DFT results

crystal; symmetry; system; method; remark; electron effective mass [m_0]
InAlO3; R3c; +1% (10-10) biaxial strain; GGA-PBE; -; 0.27
MgCd2SnO4; Amm2; [010] axis strained by +2%, remaining dimensions unchanged; optB86b-vdW; -; 0.39
NaInRe2O8; I-4; -; r²SCAN; doubtful; 2.37
IrHf2NbO8; Cmm2; [100] axis strained uniaxially by -1.2%; LDA; doubtful; 0.63
HfSn3O8; I-42m; -; GGA-PBEsol; -; 0.22
ordered Sn0.25Ge0.25Si0.5O2; Pmmm; -; SCAN; -; 0.31
ordered WSe1.25Te0.75; P3m1; [1-100] axis strained uniaxially by -1%; r2SCAN+rVV10; doubtful; 0.45
In2Te5; I4/m; -; LDA; -; 0.31
InGaAl2S5O; P1; +1.5% (001) biaxial strain; GGA-PBEsol; -; 0.19
RbMgBi; P4/nmm; using the KMgBi cell parameters; revTPSS; -; 0.08
Zn8S5Se3; P3m1; +2% biaxial strain in the (0001) plane; GGA-PBEsol; -; 0.14
ordered Ga0.25In0.25Al0.5N; P4/mmm; P = 4 GPa; GGA-PBEsol; -; 0.27
Al2B3N4P; Imm2; +2.25% shear strain between [001] and [100]; revTPSS; -; 0.50
Ca6O4SeS; P-3m1; -; PBE+D3(BJ); -; 0.46
LaYAl2O6; I-42m; -; LDA; -; 0.62
ScAlO3; R3; -; GGA-PBEsol; doubtful; 2.27